DFT results

## rhombohedral IrCu in R-3m, starting from the C2/m structure
DFT-PBEsol results
energy of formation: 0.10 eV/atom

## hexagonal Sr4Co9In13 in P-6m2
DFT-PBE results
energy of formation: 0.01 eV/atom

## trigonal ordered Hg0.5Mg0.5S in P3m1
DFT-PBE results
energy of formation: -0.76 eV/atom

## cubic BaHg3 in Pm-3m
DFT-PBEsol results
energy of formation: -0.40 eV/atom

## orthorhombic RbGd2CuS4 in Cmcm
PBE+U results
energy of formation: -1.88 eV/atom

## Sr2HfSnO6 in I4/m
DFT (LDA) results
energy of formation: -3.26 eV/atom

## TbMnHg3 in Pm-3m
DFT-PBE results
energy of formation: -0.15 eV/atom

## hexagonal Ta2Ga in P63/mmc
SCAN results
energy of formation: -0.18 eV/atom